Calculated properties

LDA gives a slab model of the (110) surface of ScN (scandium mononitride) (roughly 10 Å in thickness, outermost Sc sites occupied by Zr) a work function Φ of 3.2 eV. PBEsol predicts that orthorhombic platinum monogermanide(0 0 1) (15.2-Å-thick slab) has a work function Φ of 4.7 eV. PBE predicts that Na3As-type rubidium arsenide(0001) (16.3-Å-thick slab) (remark: doubtful) has a work function Φ of 2.0 eV. PBEsol predicts that the (010) surface of GeSi3C3Sn [Cm] (3.4 Å film) has a work function Φ of 4.8 eV. PBE gives a slab model of the (0001) surface of MgAl$_2$ intermetallic (~7 Å slab cut parallel to {111} of the cubic parent structure, with In occupying the outermost Al sites) (remark: doubtful) a work function Φ of 3.7 eV. PBEsol gives FeSbAs(1 0 0) [Pmn2$_1$] (4.6-Å-thick slab) (remark: doubtful) a work function Φ of 4.3 eV. PBE predicts that a slab model of the (110) surface of CoFe intermetallic (thickness ≈ 8 Å) has a work function Φ of 4.9 eV. LDA predicts that a 2D sheet of MoSeTe [R3m] (4L) (remark: doubtful) has a work function Φ of 5.4 eV.